{"formula": "TaMoSe4", "sg": "Pm", "case": "sheet, 1 layer", "xc": "r2SCAN+D3(BJ)", "heat of formation [eV atom⁻¹]": -0.73}
{"formula": "ordered Ta0.6Nb0.4N", "sg": "P-6m2", "xc": "OFR2", "remark": "doubtful: it includes the strain energy of another functional's geometry", "heat of formation [eV atom⁻¹]": -1.40}
{"formula": "InBi4Te7", "sg": "P-3m1", "xc": "r2SCAN+D3(BJ)", "heat of formation [eV atom⁻¹]": -0.28}
{"formula": "ordered RbMo0.5W0.5Br6", "sg": "R-3m", "xc": "PET-OMat-S (machine-learned potential)", "heat of formation [eV atom⁻¹]": -0.97}
{"formula": "Ba3Au4In2", "sg": "C2/m", "xc": "PET-MAD-S 1.6 (machine-learned potential)", "heat of formation [eV atom⁻¹]": -0.75}
{"formula": "YScPd4Sn2", "sg": "R-3m", "xc": "DFT-LDA", "remark": "doubtful: it includes the strain energy of another functional's geometry", "heat of formation [eV atom⁻¹]": -0.90}
{"formula": "SnGeTe3", "sg": "P-31m", "case": "free-standing 2D crystal, layer count 1", "xc": "r2SCAN+rVV10", "heat of formation [eV atom⁻¹]": -0.07}
{"formula": "TaWSi4", "sg": "P4/mmm", "xc": "DFT-LDA", "remark": "doubtful: it includes the strain energy of another functional's geometry", "heat of formation [eV atom⁻¹]": -0.46}
{"formula": "ordered Ta1.5Nb0.5S5", "sg": "P1", "xc": "PET-OMAD-S (machine-learned potential)", "heat of formation [eV atom⁻¹]": -0.78}
{"formula": "Mn3FeSn2F12", "sg": "C2", "xc": "r2SCAN meta-GGA", "heat of formation [eV atom⁻¹]": -2.58}
{"formula": "Sr3In4Al2", "sg": "C2/m", "xc": "HSE06 hybrid DFT", "remark": "doubtful: it includes the strain energy of another functional's geometry", "heat of formation [eV atom⁻¹]": -0.41}
{"formula": "ScAuSn", "sg": "P-62m", "xc": "r2SCAN+D3(BJ)+SOC", "remark": "doubtful: it includes the strain energy of another functional's geometry", "heat of formation [eV atom⁻¹]": -0.71}
{"formula": "CaCuBi", "sg": "F-43m", "xc": "PBEsol+D3(BJ)", "remark": "doubtful: it includes the strain energy of another functional's geometry", "heat of formation [eV atom⁻¹]": -0.50}
{"formula": "ordered Li2PbSn0.5Ge0.5S2Se2", "sg": "P2", "xc": "GGA-PBEsol", "heat of formation [eV atom⁻¹]": -0.77}
{"formula": "MgZn2Se3", "sg": "I-4m2", "xc": "vdW-DF3-opt1", "remark": "doubtful: it includes the strain energy of another functional's geometry", "heat of formation [eV atom⁻¹]": -0.86}
{"formula": "Zr5BN4", "sg": "I4/m", "xc": "SCAN+rVV10", "remark": "doubtful: it includes the strain energy of another functional's geometry", "heat of formation [eV atom⁻¹]": -1.81}
{"formula": "Fe5Ge", "sg": "P-3m1", "xc": "HSE06 hybrid DFT", "remark": "doubtful: it includes the strain energy of another functional's geometry", "heat of formation [eV atom⁻¹]": 0.01}
{"formula": "Zr4NiGe", "sg": "I422", "xc": "MS1", "remark": "doubtful: it includes the strain energy of another functional's geometry", "heat of formation [eV atom⁻¹]": -0.53}
{"formula": "FeCo5Zn2", "sg": "I4/mmm", "xc": "HSE06 hybrid DFT", "remark": "doubtful: it includes the strain energy of another functional's geometry", "heat of formation [eV atom⁻¹]": -0.10}
{"formula": "LaRhGe", "sg": "P63/mmc", "xc": "HSE06 hybrid DFT", "remark": "doubtful: it includes the strain energy of another functional's geometry", "heat of formation [eV atom⁻¹]": -0.99}
{"formula": "Bi2TeSe2", "sg": "Cm", "experiment": "Bi2TeSe2 (R-3m): formation enthalpy = -128 kJ/mol, or -0.265 eV/atom", "xc": "rVV10", "heat of formation [eV atom⁻¹]": -0.31}
{"formula": "Co7Pt", "sg": "Fm-3m", "xc": "PET-OMat-S (machine-learned potential)", "heat of formation [eV atom⁻¹]": 0.00}
{"formula": "SnPt2Se6", "sg": "P-31m", "xc": "mBEEF", "remark": "doubtful: it includes the strain energy of another functional's geometry", "heat of formation [eV atom⁻¹]": -0.40}
{"formula": "AuCu2Zn", "sg": "I-4m2", "xc": "optB88-vdW", "remark": "doubtful: it includes the strain energy of another functional's geometry", "heat of formation [eV atom⁻¹]": -0.11}
{"formula": "MoPt2Ag", "sg": "P4/mmm", "xc": "WC", "remark": "doubtful: it includes the strain energy of another functional's geometry", "heat of formation [eV atom⁻¹]": -0.23}
{"formula": "ZrSe", "sg": "Cmcm", "xc": "vdW-DF-cx", "heat of formation [eV atom⁻¹]": -1.39}
{"formula": "Pb2HgSnSe4", "sg": "P2/m", "xc": "r2SCAN-L", "remark": "doubtful: it includes the strain energy of another functional's geometry", "heat of formation [eV atom⁻¹]": -0.44}
{"formula": "ZnIn2SnSb4", "sg": "I-42m", "xc": "GGA-PBEsol", "heat of formation [eV atom⁻¹]": -0.04}
{"formula": "Cu2GeSeTe2", "sg": "Imm2", "xc": "PET-OMat-S (machine-learned potential)", "heat of formation [eV atom⁻¹]": -0.14}
{"formula": "CaMgSbI", "sg": "R-3m", "case": "free-standing 2D crystal, layer count 1", "xc": "PBEsol+D3", "remark": "doubtful: it includes the strain energy of another functional's geometry", "heat of formation [eV atom⁻¹]": -1.22}
{"formula": "MgSc2SnO6", "sg": "P-3m1", "xc": "BLYP", "remark": "doubtful: it includes the strain energy of another functional's geometry", "heat of formation [eV atom⁻¹]": -2.71}
{"formula": "ScBiO3", "sg": "Pnma", "xc": "SOGGA", "remark": "doubtful: it includes the strain energy of another functional's geometry", "heat of formation [eV atom⁻¹]": -2.41}